Simulation summary

hybrid DFT (HSE06) run on Hf2CN4(11-20) slab (P-3m1, no. 164), film thickness 3.5 Å finished: specific surface energy = 1.22 J m-2
EV93 run on Ir5Cr (P4/mmm, no. 123) finished: D(E) averaged from about 0.2 eV below to about 0.2 eV above E_F = 0.934 states/eV per atom